Compound; Space group; Method; Result
Ba4AsSe3; Pm-3m; PET-MAD-S 1.6 (machine-learned potential); formation energy -2.05 eV atom⁻¹
Pt4Au2InGa; P4/mmm; DFT (LDA); mean density of states in a window of roughly ±0.4 eV centred on E_F 0.311 states/eV per atom